According to rVV10, ordered NiSe$_{0.5}$S$_{1.5}$ in P$\bar{3}$m1, #164 has a lowest optical phonon frequency at Γ (imaginary shown as negative) of 125.6 1/cm.
According to DFT-HSE06, Pd2Ni2SnGe in P-1 has a D(E) averaged from about 0.4 eV below to about 0.4 eV above E$_{F}$ of 0.192 states/eV per atom and an excess enthalpy over a mechanical mixture of P21/m PdNiSn and P21/m PdNiGe of 30.81 meV atom⁻¹.
According to DFT-r2SCAN, ordered Zr$_{0.25}$Ti$_{0.75}$N(100) in I4/mmm, #139 (4.3-Å-thick slab) (remark: doubtful) has a D(E) averaged from about 0.2 eV below to about 0.2 eV above E$_{F}$ of 0.503 states/eV per atom.
According to DFT-r2SCAN, Hf$_{3}$Ga$_{3}$AlTl$_{5}$ in F222, #22 has a ΔH$_{f}$ of 0.03 eV atom⁻¹.
At the DFT-PBEsol level, VCrRu$_{2}$ in P4/mmm, #123 shows a D(E) averaged from about 0.4 eV below to about 0.4 eV above E$_{F}$ of 1.229 states/eV per atom, a spin polarization near the Fermi level of 44.47 %, a max. atomic spin moment m$_{s}$ of 2.080 Bohr magnetons and an excess enthalpy over a mechanical mixture of Pm$\bar{3}$m VRu and Pm$\bar{3}$m CrRu of -25.76 meV atom⁻¹.
At the DFT-PBEsol level, Cs$_{2}$MnCl$_{6}$(110) in Fm$\bar{3}$m, #225 (14.3-Å-thick slab) shows a surface energy per unit area of 0.11 J/m².
According to vdW-DF-cx, ordered Y$_{2}$Si$_{2.5}$Ge$_{0.5}$ in C2/m, #12 (remark: doubtful: it includes the strain energy of another functional's geometry) has an excess enthalpy over a mechanical mixture of Immm Y$_{2}$Ge$_{3}$ and Immm Y$_{2}$Si$_{3}$ of 5.926 meV atom⁻¹.
According to PET-OMat-S (machine-learned potential), FeRhNi$_{2}$ in P4/mmm, #123 has an incompressibility of 173 GPa.
At the DFT-HSE06 level, N substituting for O (4-fold site) in SrNi2As2O8 in R-3 (1 in 32) shows a computed widest DOS gap near the Fermi level E$_{F}$ of 2.952 eV, a computed gap between the highest occupied and lowest unoccupied levels of 2.952 eV, a net spin magnetization integrated over the cell of 17 Bohr magnetons and a max. atomic spin moment m$_{s}$ of 1.753 Bohr magnetons.
According to vdW-DF3-opt1, an In atom occupying a Sn lattice site ($\mathrm{In_{Sn}}$) (site 2 of 4) in ordered Sn$_{0.5}$Ge$_{0.0625}$Si$_{0.4375}$ in P$\bar{4}$, #81 (1 out of 16) (remark: doubtful: it includes the strain energy of another functional's geometry) has a substitution energy E$_{sub}$ of 0.25 eV.
According to GAM, BaZn$_{2}$Al$_{5}$ in Immm, #71 (remark: doubtful: it includes the strain energy of another functional's geometry) has a ΔH$_{f}$ of 0.25 eV atom⁻¹.
According to PBEsol+D3(BJ), a (111) slab of ceria (CeO$_{2}$) (6.2-Å-thick slab) has an electron affinity of 4.36 eV. As measured, CeO2 (Fm-3m) has an electron affinity of 4 eV (from conduction band minimum versus vacuum).
According to DFT-r2SCAN, a vanadium atom occupying a Mo lattice site in NbMoCr$_{4}$ in F$\bar{4}$3m, #216 (1 out of 4) has a D(E) averaged from about 0.4 eV below to about 0.4 eV above E$_{F}$ of 1.188 states/eV per atom.
At the DFT-r2SCAN level, Be8Hf3Zr in Fmmm shows a density of 7.325 g/cm^3, a mean nearest-neighbor separation of 2.351 Å, a cell parameter a of 6.383 Å, a length of lattice vector b of 7.572 Å, a length of lattice vector c of 13.11 Å and a mean Hf–neighbor distance (12 nearest neighbors) of 2.703 Å.
At the AM05 level, BaPtN in P4$_{2}$/mmc, #131 shows a D(E) averaged from about 0.4 eV below to about 0.4 eV above E$_{F}$ of 0.304 states/eV per atom.
At the mBEEF level, neutral interstitial Mg ($\mathrm{Mg_{i}}$) in MgY$_{2}$Ni in P4/mmm, #123 (32-atom supercell, referenced to the pure elements) (remark: doubtful: it includes the strain energy of another functional's geometry) shows a formation energy of 1.02 eV.